{"compound": "xenon difluoride", "space_group": "I4/mmm", "system": "uniaxial strain ∥ [001]: +0.75%", "method": "DFT-LDA", "electron effective mass [m_0]": 1.13}
{"compound": "wurtzite-stannite copper zinc germanium sulfide", "method": "r2SCAN meta-GGA", "electron effective mass [m_0]": 0.19}
{"compound": "In2Ga2SSe3", "space_group": "Pm", "system": "-2.4% biaxial strain in the (001) plane", "method": "EV93", "electron effective mass [m_0]": 0.25}
{"compound": "WAu₂S₄", "space_group": "I4̄2m", "method": "r2SCAN-L", "electron effective mass [m_0]": 0.48}
{"compound": "Ga₃AlS₄Br₄", "space_group": "Cm", "system": "keeping the AlGa₃S₄I₄ lattice", "method": "r2SCAN+D3(BJ)", "electron effective mass [m_0]": 0.47}
{"compound": "HgZn₂CdTe₄", "space_group": "I4̄", "method": "HSE06 hybrid DFT", "electron effective mass [m_0]": 0.09}
{"compound": "CdMgS₂", "space_group": "P3m1", "system": "+2% (101̄0) biaxial strain, out-of-plane dimension fixed", "method": "r2SCAN meta-GGA", "electron effective mass [m_0]": 0.22}
{"compound": "wurtzite cadmium telluride", "system": "+3.6% shear, axes [112̄0] and [11̄00]", "method": "rSCAN", "electron effective mass [m_0]": 0.09, "experiment": "unstrained CdTe (zincblende, F-43m): electron mass = 0.11 m_e (300 K)"}
{"compound": "beta-oxygen", "space_group": "R3̄m", "system": "-1% (0001) biaxial strain", "method": "DFT-LDA", "electron effective mass [m_0]": 2.49}
{"compound": "Sc₂GeO₅", "space_group": "C2/c", "system": "uniaxial strain ∥ [010]: +2%", "method": "WC", "electron effective mass [m_0]": 0.91}
{"compound": "Al₃P₂As", "space_group": "P3m1", "method": "DFT-LDA", "electron effective mass [m_0]": 0.31}
{"compound": "Ta₂Li₂SeTe₃", "space_group": "P3m1", "method": "SCAN", "electron effective mass [m_0]": 0.44}
{"compound": "Hg₂KCl₅", "space_group": "Immm", "method": "vdW-DF-cx", "remark": "doubtful: it relaxed to a cell whose proportions differ from the given one's by over 8%", "electron effective mass [m_0]": 0.30}
{"compound": "PbSnLa₄O₁₀", "space_group": "P2/m", "system": "uniaxial ε_[010] = +4.5%, ε⊥ = 0", "method": "HSE06 hybrid DFT", "electron effective mass [m_0]": 0.44}
{"compound": "C₄H₅F₂NO₂", "space_group": "P2₁/c", "system": "P = 4.5 GPa", "method": "HSE06+D3(BJ)", "electron effective mass [m_0]": 3.14}
{"compound": "Al₈N₇As", "space_group": "Fmm2", "method": "DFT (PBEsol)", "electron effective mass [m_0]": 0.29}
{"compound": "Zn₃HgCdSe₅", "space_group": "Imm2", "system": "+3% (001) biaxial strain", "method": "mBJ", "electron effective mass [m_0]": 0.17}
{"compound": "2H beta-CuCNS", "system": "uniaxial strain ∥ [11̄00]: -0.8%", "method": "DFT (PBEsol)", "electron effective mass [m_0]": 0.77}
{"compound": "Mo2O2ICl7", "space_group": "P1", "system": "at 0.5 GPa", "method": "GLLB-SC", "electron effective mass [m_0]": 1.65}
{"compound": "Sn₂SeTe", "space_group": "Pmn2₁", "method": "r2SCAN meta-GGA", "electron effective mass [m_0]": 0.22}
{"compound": "AuYOS", "space_group": "Cmme", "method": "DFT (PBEsol)", "electron effective mass [m_0]": 1.19}
{"compound": "Sn3PtS2Se6", "space_group": "P2/m", "method": "TASK", "electron effective mass [m_0]": 0.46}
{"compound": "alpha-nickel molybdate", "system": "+1.6% (001) biaxial strain", "method": "r2SCAN meta-GGA", "remark": "doubtful", "electron effective mass [m_0]": 1.87}
{"compound": "CsHgTlCl6", "space_group": "P312", "system": "+3% uniaxial strain along [11-20]", "method": "DFT (PBEsol)", "electron effective mass [m_0]": 0.85}
{"compound": "HgBe7S5Se3", "space_group": "P3m1", "method": "WC", "electron effective mass [m_0]": 0.69}
{"compound": "TiCa₂Se₄", "space_group": "Cmmm", "method": "DFT (PBEsol)", "remark": "doubtful: the gap is so narrow that the bands may be inverted", "electron effective mass [m_0]": 0.34}
{"compound": "15R-SiC", "space_group": "R3m", "method": "r2SCAN meta-GGA", "electron effective mass [m_0]": 0.35, "experiment": "electron mass = 1 m_e (15R)"}
{"compound": "Cs2CdAsH", "space_group": "P21/m", "method": "DFT-LDA", "electron effective mass [m_0]": 0.34}
{"compound": "AuLaCaSSe₂", "space_group": "Cmcm", "system": "P = 6 GPa", "method": "DFT (PBEsol)", "remark": "doubtful", "electron effective mass [m_0]": 0.48}
{"compound": "CsRbPdH4", "space_group": "I-4m2", "method": "mBJ", "remark": "doubtful", "electron effective mass [m_0]": 1.60}
{"compound": "Mg₂TeCl₂", "space_group": "P3̄m1", "method": "r2SCAN+D3(BJ)", "electron effective mass [m_0]": 0.40}
{"compound": "SnHf₂GeO₈", "space_group": "Cmmm", "method": "r2SCAN+rVV10", "electron effective mass [m_0]": 0.36}